PET-MAD (a learned potential, grain ang: 20, relaxed ang: 14) run on Cu Σ17(410) GB with S substituting for Cu at the small-volume site finished: average segregation energy per defect = -0.752 eV, grain boundary formation energy = 0.504 J/m^2, grain boundary expansion = 0.765 Å